With harmonic transition-state theory on optB88-vdW//rev-vdW-DF2, we obtain for the reaction CH* → C* + H* on Si-terminated IrSi(011) (axes b < a < c) (remark: the same calculation in rev-vdW-DF2 missed its lab check on barriers; the surface itself rearranges) a decadic logarithm of the forward rate coefficient in s⁻¹ at 200 °C of -1.5, a decadic logarithm of the forward rate coefficient in s⁻¹ at 300 °C of 1.1, a decadic logarithm of the forward rate coefficient in s⁻¹ at 400 °C of 3.0 and a log10 of the site-normalized backward rate constant in s⁻¹ at unit coverages, 300 °C of 7.1. Calculations on the reaction [C6H6N]* + Hf(OtBu)4 → OtBu* + [C6H6N]Hf(OtBu)3 (Hf(OtBu)4 = tetrakis(tert-butoxo)hafnium) at a full inhibitor layer of aniline (bound by aniline → C6H6N* + ½ H2; 5.4 per nm²) on Cu(111) (clean surface) (supercell area of 1.48 nm²) with r2SCAN+rVV10 (remark: not checked against measurements; a surface atom is drawn up, over an unknown barrier) yield a reaction energy with the products still adsorbed, referenced to the separated reactants of 1.54 eV and a reaction energy to the fully separated products, referenced to the separated reactants of 2.66 eV. With r2SCAN, we obtain for O diffusion along the coincidence interface of Mo(110) with Ta-terminated WC-type TaN(0001) (matched at 15:14 surface cells, rotated by 0.4°, TaN strained by 1.4% and -0.7%) (remark: this method missed its lab check; an idealized interface) a ΔE_sub of O relative to the most stable O state there of 1.68 eV and an E(O_i) − E(most stable O state there) of 0.00 eV. Calculations on a substitutional S atom in the topmost atomic layer of the stepped Rh(211) surface with BEEF-vdW on rescaled rev-vdW-DF2 geometries (remark: the same calculation in rev-vdW-DF2 missed its lab check on pure metals) yield a substitutional formation energy E_f (μ_S from gaseous H2S minus H2, μ_Rh from bulk solid Rh) of -1.58 eV. With HSE06, we obtain for interstitial N in β-Si3N4 (P63/m) (net spin 1 μB at charge -2 and 0 μB at charge -3, in a metastable form at charge -3) (remark: one charge is never the lowest (negative U); such values missed their lab check) a reorganisation energy λ for q = -2, starting at the q = -3 equilibrium geometry of 1.27 eV, a Huang–Rhys S of the final charge state -2 after a vertical transition at the geometry of charge state -3 of 19, an effective phonon frequency ħΩ for charge state -2 in the -2/-3 configuration coordinate diagram of 61 meV, a reorganisation energy λ for q = -3, starting at the q = -2 equilibrium geometry of 1.40 eV, a Huang–Rhys S of the final charge state -3 after a vertical transition at the geometry of charge state -2 of 20 and an effective phonon frequency ħΩ for charge state -3 in the -2/-3 configuration coordinate diagram of 63 meV. With BEEF-vdW on rescaled rev-vdW-DF2 geometries, we obtain for C absorbed interstitially below the stepped Ir(211) surface (C areal density 1.4 nm⁻², energetically preferred site between 2.15 and 4.3 Å deep) (remark: the same calculation in rev-vdW-DF2 missed its lab check on pure metals) an E_abs(C) relative to gas-phase CH4 minus 2 H2 (negative = energetically favorable) of 3.47 eV and a ΔE relative to on-surface C of 2.16 eV. Calculations on one Mo atom on free-standing nanoporous graphene with a pore made by removing one carbon hexagon, its 6 rim atoms replaced by N (adsorbed state, relaxed) with r2SCAN+rVV10 (remark: this method missed its lab check) yield an atom-to-midplane distance of the sheet of 0.00 Å. With LDA, we obtain for zinc-doped cubic rocksalt Al0.75Sc0.25N (12.5% of cation sites) with a compensating nitrogen deficiency of 4.17% of the N sites (zero external stress, random alloy modelled by one Al30Sc12Zn6N46 SQS) (remark: the same calculation in HSE06 missed its lab check) a calculated VBM–CBM gap (counting any defect levels) of 1.03 eV. With r2SCAN + spin-orbit coupling + Boltzmann transport with a constant mean free path, we obtain for SrAu2In2 (Pnma) (r2SCAN structure, axes b < a < c) (remark: the same calculation in r2SCAN missed its lab check) an ordinary Hall effect (OHE) coefficient in a weak a-axis magnetic field at 295 K (negative for electrons) of -0.697 ×10⁻¹⁰ m³/C, an ordinary Hall effect (OHE) coefficient in a weak b-axis magnetic field at 295 K (negative for electrons) of 1.04 ×10⁻¹⁰ m³/C, a weak-field ordinary Hall constant at 295 K for a c-axis field (positive if hole-like) of 0.767 ×10⁻¹⁰ m³/C and a 295 K ordinary Hall coeff. (low field, avg. over directions, − for electrons, + for holes) of 0.371 ×10⁻¹⁰ m³/C. Calculations on the reaction hfac* → CF2C(O)CHC(CF3)O* + F* on Al-terminated θ-CuAl2(001) (hfac: hexafluoroacetylacetonate) with harmonic transition-state theory on optB88-vdW//rev-vdW-DF2 (remark: the same calculation in rev-vdW-DF2 missed its lab check on barriers; the surface itself rearranges) yield a decadic logarithm of the forward rate coefficient in s⁻¹ at 200 °C of 8.4, a decadic logarithm of the forward rate coefficient in s⁻¹ at 300 °C of 9.3 and a decadic logarithm of the forward rate coefficient in s⁻¹ at 400 °C of 10.0. With r2SCAN+rVV10, we obtain for layer-doped Pca21 ZrO2 (La cation fraction 6.25%, adjacent cation planes parallel to the ab plane filled in succession, charge compensated by vacancies on 1.56% of the O sublattice) (unstrained Zr30La2O63 supercell) a volumetric mass density of 6.046 g/cm³ and an effective polar phonon frequency of 291 1/cm. With harmonic transition-state theory on RPBE//rev-vdW-DF2, we obtain for the reaction Me-amd* → CH3NC(CH3)NCH2* + H* on Al/Rh-terminated RhAl(110) (Me-amd: N,N'-dimethylacetamidinate) a decadic logarithm of the forward rate coefficient in s⁻¹ at 200 °C of 4.2, a decadic logarithm of the forward rate coefficient in s⁻¹ at 300 °C of 5.6, a decadic logarithm of the forward rate coefficient in s⁻¹ at 400 °C of 6.7 and a log10 of the site-normalized backward rate constant in s⁻¹ at unit coverages, 300 °C of 6.0. With TASK, we obtain for O vacancy with added H near the amorphous HfO2/amorphous In2O3 interface (at a depth of 2.0 Å in amorphous HfO2 from interface 1) (remark: one site in one model; shallow levels aren't counted; the passivant doesn't stay bonded at the defect) a stable charge q between the valence and conduction band edges of a-In2O3 of 3 e. Calculations on an In atom (bonded to 5 O; 2.78 Å from the defect) at interstitial H (charge +1; as a hydroxyl; nearest metals In at 2.5 Å, In at 2.6 Å, In at 2.7 Å, In at 2.8 Å and In at 3.0 Å) in amorphous In2O3 with LAK on r2SCAN geometries (remark: such values missed their lab check, which had only other elements; a learned potential made the glass; the sign means little, as η is near 1) yield a ¹¹⁵In quadrupolar coupling constant C_Q of 192 MHz. With r2SCAN + harmonic transition-state theory, we obtain for hydrogen interstitial migration in V2AlC (P6_3/mmc, No. 194) (without tunneling correction, fastest direction, parallel to the (001) plane) (remark: not checked against measurements) a log₁₀ D (D in m²/s) at 100 °C of -12.5, a log₁₀ D (D in m²/s) at 400 °C of -9.8, a log₁₀ D (D in m²/s) at 800 °C of -8.5, an activation energy for diffusion from the Arrhenius slope at 400 °C of 0.46 eV and a base-10 logarithm of the Arrhenius prefactor for diffusion in m²/s at 400 °C of -6.3. Calculations on RuSi (Pm-3m) with PBEsol + non-self-consistent spin-orbit coupling on rescaled r2SCAN geometries (remark: not checked against measurements) yield a bulk Sharvin conductance per unit area in the [1-21] direction at 300 K of 0.434 ×10¹⁵ S/m². With r2SCAN, we obtain for Ag at the Σ7 (21-30)[0001] symmetric tilt grain boundary in hcp Ru (substituting on the most open Ru site, one solute atom per 0.61 nm²) (remark: this method missed its lab check) an energy change on moving the solute from a substitutional site in bulk Ru to the segregation site of -1.53 eV. Calculations on wurtzite AlN doped with 8.33% Er on the cation sites (zero external stress, random alloy modelled by one Al44Er4N48 SQS) with PBEsol (remark: the same calculation in r2SCAN+rVV10 missed its lab check) yield an electromechanical coupling factor kt² of 9.9 %. Calculations on F on O's site in amorphous In-Ga oxide (In:Ga = 3:1) (charge +1, as a fluoride ion, with F bonded to Ga at 1.94 Å, In at 2.26 Å, In at 2.56 Å, In at 2.61 Å) with r2SCAN (remark: a learned potential made the glass) yield a highest local vibrational mode frequency of the defect (harmonic, frozen host) of 393 1/cm and an atoms-in-molecules (AIM) charge on that fluorine atom of -0.81 e. Calculations on an O atom (bonded to 2 Ga and 1 Zn; 3.53 Å from the defect) at interstitial H (charge -1; as a hydroxyl; nearest metals Ga at 2.4 Å, Zn at 2.6 Å, In at 3.0 Å, Ga at 3.1 Å and Zn at 3.3 Å) in amorphous oxide with a metal composition of In:Ga:Zn = 1:3:2 with r2SCAN (remark: such values missed their lab check; a learned potential made the glass; metals trap two of the electrons, and in HSE06 such forms are almost never as stable as charge +1; includes a lasting rearrangement of the glass) yield a ¹⁷O C_Q of 5.88 MHz and a ηQ of 0.40. With RPBE//rev-vdW-DF2, we obtain for the reaction MoH2(cyclo[C(CH2CH2)CHCHCHCH])(EtCp)* → MoH2(EtCp)* + cyclo[C(CH2CH2)CHCHCHCH]* on Mo(110) a barrier height from the adsorbed reactant to the transition state of 0.38 eV. Calculations on F_O in amorphous In-Ga-Zn-O (In:Ga:Zn = 3:2:1) (oxygen site, original nearest neighbors: Ga 1.82 Å, Zn 1.88 Å, In 2.14 Å) with DD-PBE0 (remark: a learned potential made the glass; not checked against measurements; one site in one model) yield a V_O filling energy per ½F2 (charge 0 vacant, +1 occupied, εF at the CBM, negative if energy is released) of -4.19 eV and a V_O filling energy per ½F2 (charge +2 vacant, +1 occupied, εF at the CBM, negative if energy is released) of -4.89 eV. With RPBE//r2SCAN+rVV10, we obtain for the reaction F(g) → F(surface) on 1L MoS2, adsorbed fluorine at an areal density of 5.7 atoms/nm² (cell area 1.40 nm²) (remark: not checked against measurements; a rebuilt layer, which a real surface needn't reach; its electronic state is in doubt) an integral reaction energy at this coverage, averaged from zero coverage of -2.64 eV. With HSE06-D3(BJ)//r2SCAN+rVV10, we obtain for the etch step *GaCl2 + HF(g) → *GaCl2-F + H (on 1 N) (HF splitting its H-F bond) on GaN(0001), with three Cl for every four top Ga atoms (cell area 1.05 nm²) (remark: not checked against measurements; a barrierless path may exist; a higher saddle may lie on the way; other bonds change too; the polar slab has an unscreened field; the product isn't quite the equation's; the saddle covers only a later part of the step; the saddle covers only part of the step) a barrier height for the reverse reaction of 0.56 eV. Calculations on a Zn atom (bonded to 4 O; 2.94 Å from the defect) at an O vacancy holding two H (charge +2; as one H on metal and a hydroxyl; the missing O was bonded to 1 Ga and 3 Zn; nearest metals Ga at 1.9 Å, Zn at 1.9 Å, Zn at 2.1 Å, Zn at 2.8 Å and Zn at 3.3 Å) in a-Ga-Zn-O (cation ratio Ga:Zn = 1:2) with LAK on r2SCAN geometries (remark: such values missed their lab check; a learned potential made the glass) yield a ⁶⁷Zn NMR quadrupolar coupling parameter C_Q of -32.7 MHz. Calculations on LuNiPb (P-62m, No. 189) (r2SCAN-relaxed structure) with r2SCAN + Boltzmann transport with a constant mean free path (remark: this method missed its lab check; so anisotropic that a polycrystal's value can lie far from the mean) yield an ordinary Hall effect (OHE) coefficient in a weak a-axis magnetic field at 295 K (negative for electrons) of 1.77 ×10⁻¹⁰ m³/C, a weak-field ordinary Hall constant at 295 K for a c-axis field (positive if hole-like) of 33.0 ×10⁻¹⁰ m³/C and a 295 K ordinary Hall coeff. (low field, avg. over directions, − for electrons, + for holes) of 12.2 ×10⁻¹⁰ m³/C. With HSE06, we obtain for substitutional Ti on the Hf site in the TiN(001)/m-HfO2(010)/TiN(001) metal–insulator–metal stack (monoclinic HfO2 region, 3.3 Å away from the last atomic plane of the electrode at interface 1, bonded to 7×O, 9.4×10¹³ cm⁻²) (remark: one site in one model; includes another atom's leaving its site; includes a wider rearrangement of the stack; its own relaxation would lower it; a hybrid's energy for a metal is a doubtful reference; not checked against measurements) a formation energy at the electrode's Fermi level (against hcp Ti and hcp Hf) of 1.02 eV. With rev-vdW-DF2//r2SCAN+rVV10, we obtain for tetrakis(ethylmethylamido)hafnium adsorbed on a full inhibitor layer of butylphosphonic acid (bound by BuPO3H2 + OH* → PC4H10O3* + H2O; 3.3 per nm²) on OH-terminated amorphous HfO2 (6.7 OH nm⁻²) (supercell area of 1.19 nm²) (remark: not checked against measurements; one patch of a glass that a learned potential made) an energy change on adsorption of the intact molecule (negative if bound) of -0.72 eV. With LC-ωPBE-D3(BJ)/SMD//B3LYP-D4, we obtain for the nucleophilic cleavage by F⁻ of the Si–N bond in the Si(OH)3-NHSiF3 cluster model of Si3N4 in aqueous media (3 extra explicit H2O, [etchant] = 1 M, associative pathway) (remark: this method missed its lab check; the change with temperature is unreliable; ωB97M-V's Si-N barriers are far below those from measured etch rates) a log10 of the pseudo-first-order Eyring rate constant per bond in s⁻¹ at 80 °C and 1 mol/L etchant of -0.9. With RPBE//rev-vdW-DF2, we obtain for the reaction Ti(cyclo[CCHCHCHCH])* → Ti* + cyclo[CCHCHCHCH]* on Si-terminated C54-TiSi2(111) precovered with 8.8 Si per nm² (1.36 nm² cell) (remark: this method puts whole depositions too far uphill) a reaction energy at infinite separation of the adsorbed species of 1.75 eV. With HSE06 on r2SCAN geometries, we obtain for an In atom (neighbours O at 2.08, 2.10, 2.14, 2.20, 2.46 and 2.61 Å; nearest metal Ga at 3.03 Å; 4.34 Å from the defect) at an O vacancy (charge +1; the missing O was bonded to 2 In and 1 Zn; nearest metals Zn at 1.9 Å, In at 2.3 Å, In at 2.5 Å, Ga at 3.1 Å and Ga at 3.8 Å) in amorphous InGaZnO4 with a low mass density of 5.24 g cm⁻³ (remark: not checked against measurements; a learned potential made the glass; this method's Ga and In couplings were 30 to 70% too small in two measured radicals; the isotropic part lacks core polarization; this form is never the stable one in HSE06) an isotropic hyperfine parameter a for In-115 of 157 MHz, a ¹¹⁵In hyperfine coupling tensor principal component (smallest in magnitude) of 153 MHz, an intermediate-magnitude principal value of the ¹¹⁵In hyperfine tensor of 153 MHz and a principal value of A(¹¹⁵In) with the largest magnitude of 165 MHz. With r2SCAN (VASP), we obtain for Sn substituting for Si at the (111) coherent twin boundary in Si (Fd-3m, No. 227) (q = 0, with respect to the same defect in the bulk) (remark: not checked against measurements) a relative energy of the site with local hexagonal stacking at a distance of 1.2 Å from the middle of the fault of -0.055 eV, a site energy ΔE in a cubic (ABC) stacking environment, 2.0 Å from the central plane of the planar defect of -0.016 eV, a site energy ΔE in a cubic (ABC) stacking environment, 4.3 Å from the central plane of the planar defect of 0.003 eV, a site energy ΔE in a cubic (ABC) stacking environment, 5.1 Å from the central plane of the planar defect of 0.002 eV and a site energy ΔE in a cubic (ABC) stacking environment, 7.5 Å from the central plane of the planar defect of 0.000 eV.